Ba$_{2}$Se$_{3}$Sr$_{4}$Te$_{3}$ [C2/m, monoclinic]
functional: optB88-vdW
remark: doubtful: it includes the strain energy of another functional's geometry
E$_{form}$: -1.99 eV per atom

tetrachloroplumbane [I$\bar{4}$2m, tetragonal], 6 GPa
functional: sX-LDA
remark: without LO-TO splitting
highest optical phonon frequency at Γ: 380 1/cm

AgAl$_{2}$Cu [I4/mmm, tetragonal], in the AgCuZn$_{2}$ lattice
functional: HSE06 hybrid DFT
density of states within about 0.2 eV of the Fermi energy: 0.308 states/eV per atom
average band velocity magnitude at E$_{F}$: 9.296 10⁵ m/s

OY$_{2}$ [P6$_{3}$mc, hexagonal]
functional: GGA-PBEsol
remark: without LO-TO splitting
highest optical phonon frequency at Γ: 332 1/cm